{"compound": "NaLi3Ti4Ir4Sn4", "space_group": "P-43m", "method": "MACE-MPA-0 (machine-learned potential)", "formation enthalpy [eV atom⁻¹]": -0.5}
{"compound": "ordered Ta0.6Nb0.4C", "space_group": "Immm, no. 71", "method": "MACE-MPA-0 (machine-learned potential)", "formation enthalpy [eV atom⁻¹]": -0.6}